* polar Pca2₁ phase of Hf0.5Zr0.5O2 with 6.25 cat.% Gd and compensating vacancies on 1.56% of O sites, (111) film at -3% biaxial strain, one quasi-random Hf15Zr15Gd2O63 cell, uniform polarization reversal through the tetragonal structure: DFT (r2SCAN) (remark: not checked against measurements) transition-state energy for polarization switching, relative to the initial polar state 38.3 meV per formula unit, energy difference between the reversed and initial states at fixed dopant positions 28.8 meV per formula unit, spontaneous polarization Ps (half the switched charge along c) 50.1 μC cm⁻²
* chlorine transfer from adsorbed Ta(NH)Cl5 to the N-terminated ε-TaN(10-11) surface to form adsorbed Ta(NH)Cl4: harmonic transition-state theory on RPBE//rev-vdW-DF2 log10 of the rate constant of the forward reaction in s⁻¹ at 200 °C 12.4, log10 of the rate constant of the forward reaction in s⁻¹ at 300 °C 12.4, log10 of the rate constant of the forward reaction in s⁻¹ at 400 °C 12.4
* α-quartz silica, vacancy-P pair (VSi–PSi), charge -3: DFT (r2SCAN) atoms-in-molecules (AIM) charge of one oxygen atom 3.0 Å from the defect's center -1.62 e, atoms-in-molecules (AIM) charge of one oxygen atom 3.1 Å from the defect's center -1.62 e, atoms-in-molecules (AIM) charge of one silicon atom 3.5 Å from the defect's center 3.17 e, atoms-in-molecules (AIM) charge of one oxygen atom 4.1 Å from the defect's center -1.62 e, atoms-in-molecules (AIM) charge of one silicon atom 4.2 Å from the defect's center 3.25 e, Bader charge of one O atom 4.7 Å from the defect center (lower value of the 2 types at that distance) -1.61 e
* gallium arsenide, H-As pair (H_i–As_Ga), in its lowest form at each charge: hybrid DFT (HSE06) (+1/-1) defect level above the top of the valence band 1.09 eV, dε(+1/-1)/dP, referenced to the VBM 8 meV/GPa, pressure coefficient of EC − ε(+1/-1) 110 meV/GPa
* reaction Ir(NH2)3(g) → Ir(NH2)2(g) + NH2(g): ωB97M-V//ωB97X-D3(BJ) (remark: not checked against measurements; includes a large, rough spin-orbit shift) D_0 3.32 eV
* *CH2CH → *C2H2 + *H on CoSi2(111) (Si-terminated): r²SCAN+rVV10//rev-vdW-DF2 (remark: the same calculation in rev-vdW-DF2 missed its lab check) barrier height from the adsorbed reactant to the transition state 0.98 eV
* the gas-phase dissociative electron attachment e⁻ + RhBr(CO)3 → RhBr(CO)2⁻ + CO: PBE0-D3(BJ)//ωB97X-D3(BJ) (remark: not checked against measurements) thermodynamic threshold (T = 0 K) -0.87 eV
* germanium in Fd-3m, substitutional N on the Ge site at the (111) extrinsic stacking fault, charge 0, with its carrier, as in a heavily doped crystal: r²SCAN (VASP) relaxation volume far from the fault -21.7 Å^3
* fluorine incorporated in place of oxygen in a low-density amorphous InGaZnO4 network (mass density 5.53 g/cm³), at an O site originally bonded to Ga at 1.81 Å, Ga at 1.90 Å, In at 2.14 Å: DD-PBE0 (remark: a learned potential made the glass; not checked against measurements; one site in one model; includes a lasting rearrangement of the glass) (+1/-1) defect level below the bottom of the conduction band -0.39 eV
* bare Cu(111), tetrakis(dimethylamido)hafnium adsorbed on a full inhibitor layer of iodoethane (bound by EtI → C2H5* + I*; 2.7 per nm²), less one molecule per cell,, 1.48 nm² cell: transition-state theory on r²SCAN+rVV10 (remark: not checked against measurements; with estimated vibrations) Arrhenius E_des for intact molecular desorption at 250 °C 0.98 eV, log10 of the pre-exponential for desorption of the adsorbed molecule without reaction, in s⁻¹, at 250 °C 19.1, log10 of the rate constant for non-dissociative desorption in s⁻¹ at 150 °C 7.3, log10 of the rate constant for non-dissociative desorption in s⁻¹ at 250 °C 9.6, log10 of the rate constant for non-dissociative desorption in s⁻¹ at 350 °C 11.1
* NbIr in Pmma, r2SCAN structure, axes b < c < a: r²SCAN + spin-orbit coupling G/A (ballistic) across (111) 0.971 ×10¹⁵ S/m²
* silicon, Ag substitutional (AgSi), net spin 2 μB at charge +1 and 1 μB at charge 0: DFT (r2SCAN) (remark: the spin is unsure; such energies were too low in their lab check) vertical PL energy, conduction band electron captured by the defect at q = +1 0.59 eV, vertical photoionisation energy for electron release from charge state 0 0.66 eV, vertical luminescence energy for valence-band hole capture, initial defect charge 0 0.11 eV, vertical photoionization energy for hole emission from charge state +1 0.18 eV
* tetragonal (P42/nmc) ZrO2:Cd with Cd at a cation-site fraction of 6.25% and compensating V_O at an O-site fraction of 3.12%, stress-free, one quasi-random Zr30Cd2O62 cell: r²SCAN+rVV10 ECN of Cd 6.4, mean bond length around Cd 2.321 angstrom, ECN of Zr 6.7, mean bond length around Zr 2.152 angstrom, ECN of O 3.4, mean bond length around O 2.157 angstrom
* bare Mo(110), I atom (bonded to 3 Mo of the surface; one of 2 alike) of reacted SiH2I2 (split into Si (on Mo), 2 × H (on Mo) and 2 × I (on Mo)), coverage 0.89 per nm²: RPBE ΔSCF on r²SCAN+rVV10 geometries (remark: its lab check passed, but had no case like this; other products may be lower) Fermi-referenced I 3d5/2 XPS binding energy calibrated to a single measured peak 620.24 eV
* zinc-blende GeSi in F-43m, Mn on Ge's site, ordered model, neutral, 3 unpaired electrons, 1e20 defects/cm³: HSE06 (partly with r²SCAN force constants) + T-matrix and Boltzmann transport (remark: the same calculation in r2SCAN missed its lab check; leaves out scattering by the defect's spin or reorientation; rough, as its electronic state depends on the k-points; the real, disordered material conducts heat much less well) lattice thermal conductivity at 300 K with defect scattering from the mass difference only 121 W m⁻¹ K⁻¹, phonon thermal conductivity at 300 K with defect-induced force-constant changes but no mass difference 30.7 W m⁻¹ K⁻¹
* In-Ga-Zn oxide (amorphous, 2:2:1 metal atomic ratio), O atom (bonded to 2 In and 1 Ga; to 3 In and 1 Ga without the defect; 3.53 Å from the defect) at interstitial H (charge +1; as a hydroxyl; nearest metals Ga at 2.4 Å, Zn at 2.5 Å, Ga at 2.5 Å, Ga at 2.8 Å and In at 2.9 Å): DFT (r2SCAN) (remark: not checked against measurements; a learned potential made the glass; includes a lasting rearrangement of the glass; without the cell's charged background, about 0.2 eV higher per unit of positive charge; with the core hole its sign may differ) O 1s BE shift (initial state only) vs. mean O BE of the defect-free film -0.67 eV, initial-state O 1s core-level shift (CLS) from the same atom's binding energy in the pristine structure -0.29 eV
* one Mo atom on free-standing monolayer 1H-TaS2 with one Ta vacancy, where it lands: rev-vdW-DF2 electrons lost by Mo according to Bader charge analysis 1.10 e, Hirshfeld moment on Mo 0.00 Bohr magnetons, net spin moment 0 Bohr magnetons, distance of closest approach between Mo and S atoms 2.46 angstrom, distance of closest approach between Mo and Ta atoms 3.23 angstrom
* the reaction CHOH* → COH* + H* on Al/Ni-terminated NiAl(110): optB88-vdW//rev-vdW-DF2 (remark: not checked against measurements) ΔrE for separately adsorbed species 0.11 eV
* Sn-doped Ru(0001) (one substitutional Sn in the topmost layer): RPBE on rescaled rev-vdW-DF2 geometries (remark: the same calculation in rev-vdW-DF2 missed its lab check on pure metals) formation energy of substitutional Sn on the Ru site (relative to bulk solid α-Sn and Ru) -1.58 eV, energy of segregation from the corresponding site 4.2 Å deep to this site (negative if favorable) -2.41 eV
* In-Ga-Zn oxide (amorphous, 2:1:2 metal atomic ratio), O atom (bonded to 2 In, 1 Ga and 1 Zn; 2.77 Å from the defect) at interstitial H (charge -1; as H on metal; nearest metals Zn at 1.7 Å, Zn at 1.7 Å, In at 2.7 Å, In at 3.2 Å and Zn at 3.4 Å): DFT (r2SCAN) (remark: not checked against measurements; a learned potential made the glass; usually not the lowest form at this charge; without the cell's charged background, about 0.2 eV higher per unit of positive charge; with the core hole its sign may differ) O 1s BE shift (initial state only) vs. mean O BE of the defect-free film -0.36 eV, initial-state O 1s core-level shift (CLS) from the same atom's binding energy in the pristine structure -0.30 eV
* pair of neutral K and Y atoms in vacuum, lowest electronic state found, the interaction energy over the bare nuclei's repulsion: scalar-relativistic r²SCAN (remark: not checked against measurements) screening function at an interatomic distance of 1.2 Å 0.00736, screening function at an interatomic distance of 1.3 Å 0.00559, screening function at an interatomic distance of 1.4 Å 0.00426, screening function at an interatomic distance of 1.5 Å 0.00325, screening function at an interatomic distance of 1.6 Å 0.00247, screening function at an interatomic distance of 1.8 Å 0.00141
* carbon in Fd-3m, N interstitial (N_i), neutral, 1 unpaired electron: hybrid DFT (HSE06) (remark: from a small supercell, whose images affect the defect strongly) minimum principal value of the onsite force-constant tensor Φii of the nitrogen atom 11.2 eV/Å², N self-force constant in the principal direction of intermediate stiffness 74.3 eV/Å², maximum principal value of the onsite force-constant tensor Φii of the nitrogen atom 111 eV/Å²
* Si2N2O on Si(001), model's 2 Si atoms bonded to two N, one H and one O in the amorphous Si2N2O in a stack: PBEsol on HSE06 geometries (remark: atoms' shifts narrowly missed their lab check; one small model of the interface; the frozen core made Si's shifts 12% too large in test molecules; includes this model's interface dipole) avg. initial-state Si 2p CLS vs. mean BE of interior Si 0.64 eV, minimum Si 2p binding-energy shift in the initial-state approximation, referenced to the mean line inside the silicon 0.64 eV, max. initial-state Si 2p BE shift (vs. mean BE in the Si interior) 0.65 eV
* tetragonal lead titanate in P4mm, Ru interstitial (Ru_i): r²SCAN with HSE06 band edges (remark: a lower state may be missing; less sure for a partly filled d or f shell; the host's gap is unsure) (+2/+1) defect level above the top of the valence band 1.26 eV, (+2/+1) defect level below the bottom of the conduction band 1.80 eV, (+1/0) defect level above the top of the valence band 1.57 eV, (+1/0) defect level below the bottom of the conduction band 1.48 eV
* hydroxylated m-HfO2(-111) with terminal and bridging OH coverages of 2.3 and 2.3 nm⁻², C atom (bonded to O and 2 C, and to O of the surface) of intact adsorbed acetylacetone (enol), coverage 0.76 per nm²: r²SCAN+rVV10 (remark: at best metastable, as a reacted form is lower; a bond of the surface opens) C–O bond length 1.48 angstrom, smallest bonded C–C distance 1.51 angstrom, max. C-C bond distance 1.52 angstrom, carbon–oxygen bond distance to the surface 1.40 angstrom, height z (z = 0 at the top heavy atom of the adsorbate-free surface) 1.0 angstrom
* O-site N dopant in amorphous InGaZnO (In/Ga/Zn = 10/1/1), at an O site originally bonded to Zn at 1.97 Å, In at 2.13 Å, Ga at 2.15 Å, In at 2.21 Å: DFT (r2SCAN) (remark: a learned potential made the glass; not checked against measurements, and a related check on crystals missed; the RPA puts such levels lower in energy; one site in one model) (+1/-1) defect level below the bottom of the conduction band 0.09 eV
* Ti on Hf's site in a stack of amorphous HfO2 and amorphous SiO2 between TiN(001) electrodes with 1.7 more O per nm², 2.1 Å from the electrode's outer plane at interface 1 (with the amorphous HfO2), at a site bonded to 1 N + 6 O, 8.6×10¹³ per cm²: LAK (remark: one site in one model) change in the electrode's Bader electron count caused by the defect -0.21, Bader effective charge of the Ti atom (negative = electrons gained) 2.19 e
* gas-phase association complex of WCl5 and B(OH)(OSiH3)2 preceding formation of W(OB(OSiH3)2)Cl4 with loss of HCl, doublet; second reactant: a molecular model of boron's hydroxyl; surface modeled: silica: ωB97X-D3(BJ) relative entropy at 298 K and 1 bar (vs. separated reactants) -170.2 J/(mol K), sum of Hirshfeld charges on the atoms of the first reactant -0.15 e, net unpaired spin population on the atoms from the first reactant 0.98
* wurtzite-type AlN with boron substituted on 20.8% of the cation sites, stress-free, one quasi-random Al38B10N48 cell: r²SCAN+rVV10 √(C33^D/ρ) 11.21 km s⁻¹
* wurtzite beryllium oxide, C dopant on an O site (CO): hybrid DFT (HSE06) (remark: this charge state isn't settled) closest carbon–beryllium distance, charge state +1 1.89 angstrom, Δr(C) from the lattice site, q = +1 0.02 angstrom, closest carbon–beryllium distance, charge state 0 1.74 angstrom, Δr(C) from the lattice site, q = 0 0.06 angstrom, closest carbon–beryllium distance, charge state -1 1.68 angstrom, Δr(C) from the lattice site, q = -1 0.11 angstrom
* gaseous BH2(OH2), name: aquadihydridoboron: binary-encounter-Bethe (BEB) theory on Hartree-Fock orbitals with an ωB97M-V threshold (remark: not checked against measurements) electron collisional ionisation rate coefficient in a Maxwellian plasma with kT_e = 2 eV 8e-16 m³/s, electron collisional ionisation rate coefficient in a Maxwellian plasma with kT_e = 3 eV 3.4e-15 m³/s, electron collisional ionisation rate coefficient in a Maxwellian plasma with kT_e = 5 eV 1.3e-14 m³/s, electron collisional ionisation rate coefficient in a Maxwellian plasma with kT_e = 10 eV 5e-14 m³/s
* rutile TiO2 with 1 Ba for Ti and 1 O vacancy in 12 formula units, lowest arrangement found, stress-free, space group P1, the ideal rutile cell's axes a ≤ b, single domain at 0 K and fixed strain: DFT (LDA) (remark: the same calculation in r2SCAN+rVV10 missed its lab check; the rutile cell is probably only metastable; the rutile cell is partly reconstructed; the rutile cell can't hold a distortion that may lower it; seems to include a switch that may be irreversible; the cell is polar, so this may be a frozen ferroelectric's response; undoped rutile TiO2 comes out much too soft) εr along c between E = −1 and +1 MV/cm 187, field-induced polarisation along c at 1 MV/cm, stiffer sense 9.79 μC cm⁻², capacitive energy density on charging to 1 MV/cm along +c or −c, whichever is dielectrically stiffer 4.86 J/cm³, ΔPc at 1 MV/cm (E ∥ c, softer sense) 23.07 μC cm⁻², dielectric energy storage density at 1 MV/cm along the more polarizable of the +c and −c directions 10.68 J/cm³